PBEsol gives a neutral aluminum-on-cobalt antisite defect (AlCo) (8-fold site) in Ru2Co3Al5 in P4/mmm, No. 123 (periodic cell with 40 atoms) a density of states within about 0.4 eV of the Fermi level of 0.474 states/eV per atom, a spin polarisation near the Fermi level of 0.73 %, a net spin moment of the cell of 0.447 μB and a largest spin moment on one atom of 0.238 μB.
r2SCAN predicts that a (110)-oriented surface of Hf3CuC in Cmcm, No. 63 (thickness t = 12.6 Å) has a work function of 3.17 eV.
r2SCAN+rVV10+SOC predicts that a neutral silver monovacancy (VAg) (5-fold site) in Sr2Ag3AlSn4 in P-4m2, No. 115 (30-atom simulation cell, with respect to the elemental phases) (remark: doubtful: it includes the strain energy of another functional's geometry) has a formation energy of 0.56 eV.
r2SCAN+D3(BJ)-ATM gives Pd substituting for Cu in SrCuTaS4 in P21/m (1 in 4) (remark: doubtful: it relaxed to a cell whose proportions differ from the given one's by over 8%) a net spin moment of the cell of 1 μB and a largest spin moment on one atom of 0.485 μB.
PBEsol predicts that a neutral zinc monovacancy (VZn) in ZrPd6Zn in P4/mmm, No. 123 (32-atom simulation cell, with respect to the elemental phases) has a formation energy of 2.73 eV.
PBEsol predicts that a neutral indium-on-platinum antisite defect (InPt) (site 2 of 3) in La2Pt4InSi3 in P-4m2, No. 115 (periodic cell with 30 atoms) has a density of states within about 0.4 eV of the Fermi level of 0.492 states/eV per atom.
r2SCAN gives a neutral Co vacancy (site 4 of 4) in TiTaCo4Pt2 in Pmm2 (32-atom cell, from the pure elements) (remark: doubtful) a formation energy of 1.50 eV.
SCAN+rVV10 gives Bi substituting for Te (site 2 of 3) in Zn3SeTe2 in Pmm2 (1 in 8) (remark: doubtful: it includes the strain energy of another functional's geometry) a substitution energy of 1.86 eV.
MACE-MPA-0 (machine-learned potential) predicts that a neutral tungsten monovacancy (VW) (next to 2 S and 4 Se) in Nb2W2S3Se5 in Pm, No. 6 (24-atom simulation cell, with respect to the elemental phases) (remark: doubtful: it includes the strain energy of another functional's geometry) has a formation energy of 3.55 eV.
HSE06 gives Cl substituting for S (3-fold site) in Mo3S4 in R-3 (1 in 16) a theoretical widest gap near the Fermi level of 0.755 eV and a theoretical gap between filled and empty levels of 0.000 eV. When undoped Mo3S4 (Mo6PbS8 type, R-3) is measured, the band gap is 0 eV (a metal, no gap).
LDA gives rock-salt magnesium selenide a volume of 19.5 Å³/atom.
HSE06 gives a neutral Si vacancy (site 1 of 2) in Ge7Si3 in I-4m2 (50-atom cell) (remark: doubtful) a theoretical widest gap near the Fermi level of 0.505 eV, a net spin moment of the cell of 0.250 μB and a largest spin moment on one atom of 0.020 μB.
HSE06 gives N substituting for O (4-fold site) in LiO2 in P21/c (1 in 32) a theoretical widest gap near the Fermi level of 1.649 eV, a theoretical gap between filled and empty levels of 1.649 eV, a net spin moment of the cell of 1 μB and a largest spin moment on one atom of 0.426 μB.
HSE06 predicts that Ti2Sn in I4/mmm, No. 139 has a density of states within about 0.2 eV of the Fermi level of 0.819 states/eV per atom and a mean Fermi velocity of 2.146 10⁵ m/s.
HISS gives an antimony-on-platinum substitution (SbPt) (next to 6 S) in a sheet of Pt3SeS5 (1 in every 9 substituted) (remark: doubtful) an ionization potential of 5.04 eV.
HSE06 gives a (100)-oriented surface of BeCd2SeTe2 in I-4m2, No. 119 (thickness t = 10.6 Å) an electron affinity of 3.52 eV.